Computed values

* Tl3In5Te4 (space group P3m1): mBEEF (remark: doubtful: it includes the strain energy of another functional's geometry) E_mix (ref. In2Te and Tl2Te, both P-3m1) 9.961 meV atom⁻¹